Calculated properties

LaHfAu2Ga2 (P-6m2, hexagonal) | DFT-PBEsol | elastic stiffness constant C33: 118.5 GPa | elastic stiffness constant C44: 49.72 GPa | intraband plasma frequency ω_p (isotropic average): 3.683 eV | bare in-plane plasma frequency ω_p,ab: 3.668 eV | unscreened plasma frequency along c: 3.712 eV | direction-averaged ρλ: 15.71 10⁻¹⁶ Ω m²
CaAg2S2 (I41/amd, tetragonal) | DFT-PBEsol | elastic stiffness constant C33: 135.2 GPa | elastic stiffness constant C44: 15.81 GPa | Poisson's ratio ν_H in the Hill approximation: 0.328 | polycrystalline longitudinal elastic wave velocity v_l: 3.893 km s⁻¹ | transverse sound velocity v_t of the polycrystalline aggregate: 1.968 km s⁻¹ | θ_D from the mean sound velocity: 239.2 K